DFT results

A sheet of 2H-MoTe2 [P63/mmc] (2 layers) was studied in rev-vdW-DF2, where its energy of cleavage equals 0.4 J m-2.

A two-dimensional structure of ordered In₀.₅Ga₀.₅S was studied in PBEsol, where its electron affinity (EA) equals 4.3 eV.

Ta substituting for Ti (site 2 of 2) in WTi3C4 [R-3m] (1 in 12) was studied in PBE, where its substitution energy E_sub equals 0.2 eV.

Within PBEsol, Sr₆Mg₁₁AlSb₁₂ [P31m] (remark: doubtful) is found to have a largest single-site spin moment (m_max) of 0.005 Bohr magnetons.